| Crystal | Symmetry | Case | Functional | Remark | Result | experimental value |
|---|---|---|---|---|---|---|
| Er4MgCo | F-43m | - | r²SCAN+DMFT at 600 K with a fixed double counting | 4f levels left out | magnetic-ion contribution to the states at the poorer edge of the DMFT gap (0 if there is no gap or a wide band sets it) 0.00 % | - |
| AlSi5B23 | P1 | (1 0 1) facet | r²SCAN+rVV10 | may be polar | E_surf 2.40 J m-2 | - |
| RbN | Immm | - | DFT (r2SCAN) | - | atomic volume 25.3 Å³/atom | - |
| Fe3Rh5Si2 | R-3m | - | DFT (r2SCAN) | - | calculated band gap E_g 0.00 eV | - |
| Ba5Ti2Re2O13 | Cmcm | - | DFT (r2SCAN) | - | net spin moment 0.00 μB/atom | - |
| Ge2S5 | Cm | no spin | r²SCAN+rVV10 | - | atomic volume 23.9 Å³/atom | - |
| ordered ZnTe0.5Se0.5 | R3m | - | AMSET (on r²SCAN's bands) | - | electron mobility (μ_e) of the cell's absorber 498.9 cm²/(V s); hole mobility μ_p in the solar cell 141.1 cm²/(V s) | - |
| MgNiZrO4 | P4122 | - | r²SCAN+U | - | atomic volume 11.7 Å³/atom | - |
| YSc2Ge | Cmcm | - | DFT (r2SCAN) | - | atomic volume 24.2 Å³/atom | - |
| La3MnFe2C6 | Amm2 | - | DFT (r2SCAN) | - | bulk modulus B_0 124 GPa | - |
| NiFe2O4 | Pma2 | - | r²SCAN+U | - | net spin moment 0.00 μB/atom | NiFe2O4 (spinel, Fd-3m): saturation moment per atom 0.343 μB |
| Sc6Co8Ir8Si7 | Fm-3m | compare: mixture | DFT (LDA) | - | calculated Kohn–Sham gap in the local-density approximation (LDA) 0.00 eV | - |
| Cu2NiWS5 | I-42m | - | r²SCAN+rVV10 | - | atomic volume 20.0 Å³/atom | - |
| YMgCu4 | F-43m | (311) surface | DFT (r2SCAN) | - | E_surf 1.44 J m-2 | - |
| Ag3PdGaO4 | C2/m | - | DFT (r2SCAN) | - | D_calc 7.89 g/cc; energy above the lowest-energy combination of other phases 29 meV atom⁻¹; cohesive energy E_c 3.79 eV/atom; D(E_F) 0.10 per eV per atom | - |
| Mn3Te4 | Fd-3m | - | DFT (r2SCAN) | - | net spin moment 1.86 μB/atom | - |
| Y3GaO6 | P-1 | - | r²SCAN+U | - | formation energy from the elements -3.42 eV/atom | - |
| Y9Sb7O24 | R3m | - | r²SCANh | - | calculated minimum direct band gap 3.86 eV; calculated E_g^SOC 3.85 eV; D_calc 5.50 g/cc; energy above the lowest-energy combination of other phases 46 meV atom⁻¹ | - |
| Ni2HfZrS6 | P312 | - | DFT (r2SCAN) | - | largest atomic magnetic moment 1.37 μ_B; saturation magnetization 0.00 T; energy change from FM to the most stable non-FM ordering -93 meV per magnetic atom | - |
| Ba3InBi3 | Cmcm | no spin | DFT (r2SCAN) | - | D_calc 6.33 g/cc; cohesive energy E_c 3.17 eV/atom | - |
| Co2In2Si3 | P3m1 | - | DFT (r2SCAN) | - | net spin moment 0.00 μB/atom | - |
| LaGaO2 | P21/m | - | DFT (r2SCAN) | - | atomic volume 17.7 Å³/atom | - |
| CuSeS3 | P21 | - | r²SCAN+rVV10 | - | formation energy from the elements -0.09 eV/atom | - |
| Sr2AlSbO5 | Pbcm | - | DFT (r2SCAN) | - | net spin moment 0.00 μB/atom | - |
| MgTiNb2 | P-3m1 | - | DFT (r2SCAN) | - | formation energy from the elements 0.04 eV/atom | - |
| SrCrSnAs2 | Pbcm | - | DFT (r2SCAN) | - | formation energy from the elements -0.50 eV/atom | - |
| MgGa2SiO6 | Cmcm | - | DFT (r2SCAN) | - | net spin moment 0.00 μB/atom | - |
| MnTaNb2S6 | C2221 | - | r²SCAN+rVV10 | - | D_calc 5.55 g/cc; energy above the lowest-energy combination of other phases 33 meV atom⁻¹; cohesive energy E_c 5.67 eV/atom; D(E_F) 0.35 per eV per atom | - |
| Na2CdGeS4 | Pc | - | r²SCAN+rVV10 | - | formation energy from the elements -0.93 eV/atom | - |
| Cd3Fe5Ga4S16 | P1 | - | DFT (r2SCAN) | - | formation energy from the elements -0.69 eV/atom | - |
| Ti3Zn2N | P4132 | - | DFT (r2SCAN) | - | bulk modulus B_0 155 GPa | - |
| NaFe6P4 | P-6m2 | - | DFT (r2SCAN) | - | formation energy from the elements -0.31 eV/atom | - |